With collision-limit rate theory on r2SCAN-D4//ωB97X-D3(BJ), we obtain for WH2(O)Cl2 + BH3 → WH3(O)Cl + BH2Cl (gas-phase ligand exchange) (remark: not checked against measurements; no saddle was found, and the real rate may be far lower) a log10 of the upper-bound bimolecular rate constant in cm³/(molecule·s) at 100 °C (high-pressure limit) of -9.9, a log10 of the upper-bound bimolecular rate constant in cm³/(molecule·s) at 200 °C (high-pressure limit) of -9.7, a log10 of the upper-bound bimolecular rate constant in cm³/(molecule·s) at 300 °C (high-pressure limit) of -9.5 and a log10 of the upper-bound bimolecular rate constant in cm³/(molecule·s) at 400 °C (high-pressure limit) of -9.4. Calculations on TaH2F3 + AlH3 → TaH3F2 + AlH2F (gas-phase ligand exchange) with collision-limit rate theory on PW6B95-D3(BJ)//ωB97X-D3(BJ) (remark: not checked against measurements; no saddle was found, and the real rate may be far lower; the pair may be trapped as a complex) yield a log10 of the upper-bound bimolecular rate constant in cm³/(molecule·s) at 100 °C (high-pressure limit) of -9.4, a log10 of the upper-bound bimolecular rate constant in cm³/(molecule·s) at 200 °C (high-pressure limit) of -9.3, a log10 of the upper-bound bimolecular rate constant in cm³/(molecule·s) at 300 °C (high-pressure limit) of -9.3 and a log10 of the upper-bound bimolecular rate constant in cm³/(molecule·s) at 400 °C (high-pressure limit) of -9.2. With collision-limit rate theory on CCSD(T)//ωB97X-D3(BJ), we obtain for the gas-phase ligand exchange Zr(CH3)3Cl + Al(CH3)3 → Zr(CH3)4 + Al(CH3)2Cl (remark: not checked against measurements; no saddle was found, and the real rate may be far lower) a log10 of the upper-bound bimolecular rate constant in cm³/(molecule·s) at 100 °C (high-pressure limit) of -15.1, a log10 of the upper-bound bimolecular rate constant in cm³/(molecule·s) at 200 °C (high-pressure limit) of -13.8, a log10 of the upper-bound bimolecular rate constant in cm³/(molecule·s) at 300 °C (high-pressure limit) of -12.8 and a log10 of the upper-bound bimolecular rate constant in cm³/(molecule·s) at 400 °C (high-pressure limit) of -12.2. Calculations on the gas-phase abstraction SiH(N(CH3)2)3 + F → SiH(N(CH2)(CH3))(N(CH3)2)2 + HF with collision theory for hard spheres 5 Å across (remark: not checked against measurements; no saddle was found, and the real rate may be far lower) yield a log10 of the upper-bound bimolecular rate constant in cm³/(molecule·s) at 100 °C (high-pressure limit) of -9.3, a log10 of the upper-bound bimolecular rate constant in cm³/(molecule·s) at 200 °C (high-pressure limit) of -9.2, a log10 of the upper-bound bimolecular rate constant in cm³/(molecule·s) at 300 °C (high-pressure limit) of -9.2 and a log10 of the upper-bound bimolecular rate constant in cm³/(molecule·s) at 400 °C (high-pressure limit) of -9.1. With collision-limit rate theory on PBE0-D3(BJ)//ωB97X-D3(BJ), we obtain for HfF4 + GeH4 → HfHF3 + GeH3F (gas-phase ligand exchange) (remark: not checked against measurements; no saddle was found, and the real rate may be far lower) a log10 of the upper-bound bimolecular rate constant in cm³/(molecule·s) at 100 °C (high-pressure limit) of -30.9, a log10 of the upper-bound bimolecular rate constant in cm³/(molecule·s) at 200 °C (high-pressure limit) of -26.1, a log10 of the upper-bound bimolecular rate constant in cm³/(molecule·s) at 300 °C (high-pressure limit) of -22.9 and a log10 of the upper-bound bimolecular rate constant in cm³/(molecule·s) at 400 °C (high-pressure limit) of -20.7. With collision-limit rate theory on r2SCAN-D4//ωB97X-D3(BJ), we obtain for the gas-phase ligand exchange HfHF3 + AlH3 → HfH2F2 + AlH2F (remark: not checked against measurements; no saddle was found, and the real rate may be far lower; the pair may be trapped as a complex) a log10 of the upper-bound bimolecular rate constant in cm³/(molecule·s) at 100 °C (high-pressure limit) of -15.3, a log10 of the upper-bound bimolecular rate constant in cm³/(molecule·s) at 200 °C (high-pressure limit) of -13.8, a log10 of the upper-bound bimolecular rate constant in cm³/(molecule·s) at 300 °C (high-pressure limit) of -12.9 and a log10 of the upper-bound bimolecular rate constant in cm³/(molecule·s) at 400 °C (high-pressure limit) of -12.2. Calculations on the gas-phase protolysis Ir(Me-amd)(CO)2 + CH3OH → Ir(CH3O)(CO)2 + HMe-amd (HMe-amd: N,N'-dimethylacetamidine, Me-amd: N,N'-dimethylacetamidinate) with collision-limit rate theory on r2SCAN-D4//ωB97X-D3(BJ) (remark: the same calculation in ωB97M-V missed its lab check on rates; no saddle was found, and the real rate may be far lower) yield a log10 of the upper-bound bimolecular rate constant in cm³/(molecule·s) at 100 °C (high-pressure limit) of -23.8, a log10 of the upper-bound bimolecular rate constant in cm³/(molecule·s) at 200 °C (high-pressure limit) of -20.3, a log10 of the upper-bound bimolecular rate constant in cm³/(molecule·s) at 300 °C (high-pressure limit) of -18.1 and a log10 of the upper-bound bimolecular rate constant in cm³/(molecule·s) at 400 °C (high-pressure limit) of -16.4. Calculations on the gas-phase ligand exchange Cu(iPr-amd) + SiH2I2 → CuI + SiH2IN(C(CH3)(NCH(CH3)2))(CH(CH3)2) (iPr-amd: N,N'-diisopropylacetamidinate) with collision theory for hard spheres 5 Å across (remark: not checked against measurements; no saddle was found, and the real rate may be far lower; the pair may be trapped as a complex) yield a log10 of the upper-bound bimolecular rate constant in cm³/(molecule·s) at 100 °C (high-pressure limit) of -9.7, a log10 of the upper-bound bimolecular rate constant in cm³/(molecule·s) at 200 °C (high-pressure limit) of -9.6, a log10 of the upper-bound bimolecular rate constant in cm³/(molecule·s) at 300 °C (high-pressure limit) of -9.6 and a log10 of the upper-bound bimolecular rate constant in cm³/(molecule·s) at 400 °C (high-pressure limit) of -9.6. Calculations on the gas-phase proton-transfer reaction ScClF2 + HF → ScF3 + HCl with collision-limit rate theory on PBE0-D3(BJ)//ωB97X-D3(BJ) (remark: the same calculation in ωB97M-V missed its lab check on rates; no saddle was found, and the real rate may be far lower) yield a log10 of the upper-bound bimolecular rate constant in cm³/(molecule·s) at 100 °C (high-pressure limit) of -9.3, a log10 of the upper-bound bimolecular rate constant in cm³/(molecule·s) at 200 °C (high-pressure limit) of -9.3, a log10 of the upper-bound bimolecular rate constant in cm³/(molecule·s) at 300 °C (high-pressure limit) of -9.3 and a log10 of the upper-bound bimolecular rate constant in cm³/(molecule·s) at 400 °C (high-pressure limit) of -9.3. With collision-limit rate theory on PBE0-D3(BJ)//ωB97X-D3(BJ), we obtain for ligand exchange between RuCl2(CO)3 and SiH3N(CH3)2 to give Ru(N(CH3)2)Cl(CO)3 and SiH3Cl in the gas phase (remark: not checked against measurements; no saddle was found, and the real rate may be far lower; the pair may be trapped as a complex) a log10 of the upper-bound bimolecular rate constant in cm³/(molecule·s) at 100 °C (high-pressure limit) of -10.2, a log10 of the upper-bound bimolecular rate constant in cm³/(molecule·s) at 200 °C (high-pressure limit) of -10.3, a log10 of the upper-bound bimolecular rate constant in cm³/(molecule·s) at 300 °C (high-pressure limit) of -10.4 and a log10 of the upper-bound bimolecular rate constant in cm³/(molecule·s) at 400 °C (high-pressure limit) of -10.4. With collision-limit rate theory on ωB97M-V//ωB97X-D3(BJ), we obtain for InH2Cl + BH3 → InH3 + BH2Cl (gas-phase ligand exchange) (remark: not checked against measurements; no saddle was found, and the real rate may be far lower) a log10 of the upper-bound bimolecular rate constant in cm³/(molecule·s) at 100 °C (high-pressure limit) of -12.9, a log10 of the upper-bound bimolecular rate constant in cm³/(molecule·s) at 200 °C (high-pressure limit) of -12.1, a log10 of the upper-bound bimolecular rate constant in cm³/(molecule·s) at 300 °C (high-pressure limit) of -11.6 and a log10 of the upper-bound bimolecular rate constant in cm³/(molecule·s) at 400 °C (high-pressure limit) of -11.2. With collision-limit rate theory on ωB97M-V//ωB97X-D3(BJ), we obtain for the gas-phase ligand exchange TaHBr4 + BH3 → TaH2Br3 + BH2Br (remark: not checked against measurements; no saddle was found, and the real rate may be far lower) a log10 of the upper-bound bimolecular rate constant in cm³/(molecule·s) at 100 °C (high-pressure limit) of -15.4, a log10 of the upper-bound bimolecular rate constant in cm³/(molecule·s) at 200 °C (high-pressure limit) of -13.9, a log10 of the upper-bound bimolecular rate constant in cm³/(molecule·s) at 300 °C (high-pressure limit) of -12.8 and a log10 of the upper-bound bimolecular rate constant in cm³/(molecule·s) at 400 °C (high-pressure limit) of -12.1.